Simulation summary

Task: estimate the DFT (PBE) result for Se substituting for Te (site 2 of 5) in Li2SiMoTe6 (Cm) (1 in 18).
Answer: substitution energy -0.65 eV

Task: estimate the DFT (PBE) result for a (10-10)-oriented Al3In3SbP2As3 surface (P31m, No. 157) (6.2 Å film) (remark: doubtful: it includes the strain energy of another functional's geometry).
Answer: surface energy γ 0.56 J/m^2